DFT results

- CsBrF2 in Pnnm: DD-r2SCANH calculated bandgap 7.96 eV
- V2AlC MAX phase in P63/mmc, -1% biaxial strain in the (10-10) plane: DFT-LDA calculated bandgap 0.00 eV [observed: unstrained V2AlC (MAX phase, P63/mmc): band gap = 0 eV (a metal, no gap)]